Computed values

According to LAK on r2SCAN geometries, an O atom (bonded to 1 In and 3 Ga at 1.89 to 2.36 Å) in amorphous InGaZnO4 (no defects, quench #6) (remark: such values missed their lab check; a learned potential made the glass) has an electric quadrupole coupling constant C_Q of the O-17 nucleus of -3.18 MHz.